Formula, System, Method, Remark, "Lower-bound log₁₀ uptake-rate ratio, oxidised W/HfO₂, at 150 °C", "Lower-bound log₁₀ uptake-rate ratio, oxidised W/HfO₂, at 250 °C", Upper limit of log10 of the uptake rate on oxidized W over that on HfO₂ at 150 °C, Upper limit of log10 of the uptake rate on oxidized W over that on HfO₂ at 250 °C
natively oxidised tungsten (modelled by amorphous WO₃ with 4.1 OH per square nanometre) against amorphous HfO₂ with 6.7 OH per square nanometre, "initial uptake of tetrakis(dimethylamido)hafnium after the inhibitor acetylacetone (enol) (100 Pa; a layer with a one-molecule gap in each cell wherever it stays), p_precursor = 10 Pa", transition-state theory on rev-vdW-DF2//r²SCAN+rVV10 (no better than guessing on published processes), "this method missed its lab check on sticking probabilities; first steps on ideal surfaces, not a film's selectivity; one patch of a glass that a learned potential made; the limits are for a further step that takes 1 s or no time; this approach missed its lab check on selectivity; uptake on HfO2 is rough; uptake on oxidised W is rough", 10.9, 10.8, 20.4, 18.5